When ZrS₂ (0001) covered by ZnTiO₃ (0001) is calculated with r2SCAN+rVV10 with HSE06 band edges, the valence band offset of ZnTiO₃ with respect to ZrS₂ is 0.406 eV and the conduction band offset of ZnTiO₃ with respect to ZrS₂ is 3.50 eV. We ran r2SCAN+rVV10 with HSE06 band edges on Fm-3m PbS(110) on P3121 B2O3(01-11) and found that its valence band offset of PbS with respect to B₂O₃ is 4.52 eV and its conduction band offset of PbS with respect to B₂O₃ is -3.55 eV.